Simulation summary

With ωB97X-D3(BJ), we obtain for the gas-phase protolysis TiI4 + CH3SH → Ti(CH3S)I3 + HI a length of the reacting Ti–I bond in the first reactant of 2.49 Å, a MBO(Ti–I) for the reacting bond in the first reactant of 1.33, a first reactant's Hirshfeld charge on titanium of 0.17 e, a H–S interatomic distance for the bond undergoing reaction in the second reactant of 1.34 Å and a Mayer bond order in reactant 2 of the H–S bond involved in the reaction of 0.98.